Simulation summary

Task: estimate the r2SCAN+D3(BJ) result for MgPb (space group P4/mmm) (+3.6% biaxial strain in the (001) plane, other dimensions held) (remark: doubtful: it relaxed to a cell whose proportions differ from the given one's by over 8%).
Answer: D(E) averaged from about 0.2 eV below to about 0.2 eV above E_F 0.417 states/eV per atom, average Fermi velocity 12.79 10⁵ m/s, energy relative to the unstrained structure 19.36 meV per atom and mean in-plane stress σ_∥ (positive = tensile) 3.169 GPa

Q: What does DFT (PBEsol) give for La2Ni2In (space group P4/mbm) ([110]–[001] shear strain: +3%)?
A: The D(E) averaged from about 0.2 eV below to about 0.2 eV above E_F is 0.662 states/eV per atom, the energy relative to the unstrained structure is 2.504 meV per atom and the τ_shear is 1.236 GPa.

Task: estimate the DFT (PBEsol) result for KYAg8 (space group C2/m) (-4.5% isotropic strain within the (001) plane).
Answer: D(E) averaged from about 0.2 eV below to about 0.2 eV above E_F 0.365 states/eV per atom

Task: estimate the DFT (PBE) result for PtPd3Ge4 (space group Pm) (-1% isotropic strain within the (001) plane).
Answer: D(E) averaged from about 0.2 eV below to about 0.2 eV above E_F 0.328 states/eV per atom, energy relative to the unstrained structure 1.713 meV per atom and mean in-plane stress σ_∥ (positive = tensile) -1.540 GPa

Q: What does DFT (PBEsol) give for MoNiCuAl (space group Pmmm)?
A: The D(E) averaged from about 0.2 eV below to about 0.2 eV above E_F is 1.033 states/eV per atom and the average Fermi velocity is 2.563 10⁵ m/s.

Q: What does DFT (PBE) give for Au2In (space group P6_3/mmc) (P = 5 GPa)?
A: The D(E) averaged from about 0.2 eV below to about 0.2 eV above E_F is 0.256 states/eV per atom.

Task: estimate the DFT-LDA result for FeTaP2I2 (space group P-6m2).
Answer: D(E) averaged from about 0.2 eV below to about 0.2 eV above E_F 0.645 states/eV per atom, spin polarization around the Fermi energy -16.62 % and largest local magnetic moment (spin contribution) 0.944 μ_B

Task: estimate the revTPSS result for Ta2W3N5 (space group Cm).
Answer: D(E) averaged from about 0.2 eV below to about 0.2 eV above E_F 0.424 states/eV per atom